Computed values

With r2SCAN+D4, we obtain for orthorhombic BrNbO2 (space group Pnma, no. 62) a density of 4.33 g/cm3 and an energy above the lowest-energy combination of other phases of 21 meV/atom.
Calculations on La17Se24 (space group P1) with r2SCAN meta-GGA yield a density of 6.23 g/cm3, an energy above the lowest-energy combination of other phases of 12 meV/atom, a crystal binding energy relative to isolated atoms of 5.43 eV atom⁻¹ and a N(EF) of 0.61 per eV per atom.
With r2SCAN meta-GGA, we obtain for hexagonal Co12Li2Ni7 (space group P-6, no. 174) a density of 8.43 g/cm3, an energy above the lowest-energy combination of other phases of 85 meV/atom, a crystal binding energy relative to isolated atoms of 4.34 eV atom⁻¹ and a N(EF) of 0.92 per eV per atom.
Calculations on monoclinic Be5Cu12Ge6PbSe24 (space group C2, no. 5) with HSE06 hybrid DFT yield a density of 5.45 g/cm3 and an energy above the lowest-energy combination of other phases of 42 meV/atom.
With r2SCAN meta-GGA, we obtain for FeCoGa2 (space group P4/mmm) a density of 8.75 g/cm3, an energy above the lowest-energy combination of other phases of 128 meV/atom, a crystal binding energy relative to isolated atoms of 3.83 eV atom⁻¹ and a N(EF) of 0.34 per eV per atom.
With r2SCAN meta-GGA, we obtain for trigonal N2Th2Y (space group P-3m1, no. 164) a density of 9.67 g/cm3, an energy above the lowest-energy combination of other phases of 158 meV/atom, a crystal binding energy relative to isolated atoms of 6.44 eV atom⁻¹ and a N(EF) of 0.21 per eV per atom.
Calculations on triclinic Ba4Ir2KNaO12 (space group P-1, no. 2) with r2SCAN meta-GGA yield a density of 6.48 g/cm3, an energy above the lowest-energy combination of other phases of 18 meV/atom and a crystal binding energy relative to isolated atoms of 4.85 eV atom⁻¹.
With r2SCAN meta-GGA, we obtain for orthorhombic antiperovskite OSiSr3 a density of 3.97 g/cm3, an energy above the lowest-energy combination of other phases of -19 meV/atom and a crystal binding energy relative to isolated atoms of 4.07 eV atom⁻¹.
With r2SCAN meta-GGA, we obtain for monoclinic BCrGe15Nb31 (space group Cm, no. 8) a density of 8.31 g/cm3, an energy above the lowest-energy combination of other phases of 40 meV/atom, a crystal binding energy relative to isolated atoms of 6.05 eV atom⁻¹ and a N(EF) of 0.38 per eV per atom.
With r2SCAN+U+rVV10, we obtain for delafossite CuGaO2 a density of 6.34 g/cm3 and an energy above the lowest-energy combination of other phases of -33 meV/atom. When it is measured, the density is 6.034 g/cm³ (X-ray).
With r2SCAN meta-GGA, we obtain for trigonal In6N13Zr9 (space group P-3m1, no. 164) a density of 6.54 g/cm3, an energy above the lowest-energy combination of other phases of 45 meV/atom, a crystal binding energy relative to isolated atoms of 5.88 eV atom⁻¹ and a N(EF) of 0.12 per eV per atom.
With r2SCAN+rVV10, we obtain for rhombohedral Ca3MgSnTe5 (space group R3m, no. 160) a density of 4.85 g/cm3, an energy above the lowest-energy combination of other phases of 31 meV/atom and a crystal binding energy relative to isolated atoms of 3.83 eV atom⁻¹.
With rev-vdW-DF2, we obtain for triclinic Br2Cl6I3Sb (space group P-1, no. 2) a density of 3.68 g/cm3 and an energy above the lowest-energy combination of other phases of 18 meV/atom.
With r2SCAN meta-GGA, we obtain for monoclinic N8Sc4SiZr2 (space group C2/m, no. 12) a density of 4.73 g/cm3, an energy above the lowest-energy combination of other phases of 207 meV/atom, a crystal binding energy relative to isolated atoms of 6.42 eV atom⁻¹ and a N(EF) of 0.01 per eV per atom.
Calculations on monoclinic Al3GeN5Zn (space group P2_1, no. 4) with r2SCAN meta-GGA yield a density of 4.45 g/cm3, an energy above the lowest-energy combination of other phases of 3 meV/atom and a crystal binding energy relative to isolated atoms of 5.12 eV atom⁻¹.
Calculations on tetragonal AsHfSi (space group I4/mmm, no. 139) with r2SCAN meta-GGA yield a density of 8.79 g/cm3, an energy above the lowest-energy combination of other phases of 81 meV/atom, a crystal binding energy relative to isolated atoms of 5.32 eV atom⁻¹ and a N(EF) of 0.26 per eV per atom.
Calculations on orthorhombic AgAlBiCaY4 (space group Fmmm, no. 69) with DFT (PBEsol) yield a density of 5.74 g/cm3, an energy above the lowest-energy combination of other phases of 27 meV/atom and a N(EF) of 0.74 per eV per atom.
Calculations on orthorhombic O7Pb3Ti2 (space group Cmc2_1, no. 36) with r2SCAN+rVV10 yield a density of 8.44 g/cm3, an energy above the lowest-energy combination of other phases of 40 meV/atom and a crystal binding energy relative to isolated atoms of 5.60 eV atom⁻¹.
With r2SCAN meta-GGA, we obtain for monoclinic BaCl2In2O6Sr3 (space group P2_1, no. 4) a density of 5.30 g/cm3, an energy above the lowest-energy combination of other phases of 25 meV/atom and a crystal binding energy relative to isolated atoms of 4.86 eV atom⁻¹.
Calculations on triclinic Bi2O3 (space group P-1, no. 2) with r2SCAN+D4 yield a density of 8.93 g/cm3 and an energy above the lowest-energy combination of other phases of 40 meV/atom. As measured, Bi2O3 (α (bismite), P21/c) has a density of 9.371 g/cm³ (298 K, X-ray density).
Calculations on Ti2GaAl4Ge (space group C2/m) with DFT (PBEsol) yield a density of 4.66 g/cm3, an energy above the lowest-energy combination of other phases of -8 meV/atom and a N(EF) of 0.28 per eV per atom.
With r2SCAN meta-GGA, we obtain for monoclinic N4NaSi6 (space group Cc, no. 9) a density of 2.70 g/cm3, an energy above the lowest-energy combination of other phases of 57 meV/atom and a crystal binding energy relative to isolated atoms of 5.20 eV atom⁻¹.
With r2SCAN meta-GGA, we obtain for orthorhombic ordered IrGe0.5Si0.5 (space group Pmn2_1, no. 31) a density of 13.51 g/cm3, an energy above the lowest-energy combination of other phases of 34 meV/atom, a crystal binding energy relative to isolated atoms of 6.22 eV atom⁻¹ and a N(EF) of 0.50 per eV per atom.
With r2SCAN meta-GGA, we obtain for orthorhombic S4SnY6 (space group Cmcm, no. 63) a density of 5.00 g/cm3, an energy above the lowest-energy combination of other phases of 11 meV/atom, a crystal binding energy relative to isolated atoms of 5.47 eV atom⁻¹ and a N(EF) of 0.41 per eV per atom.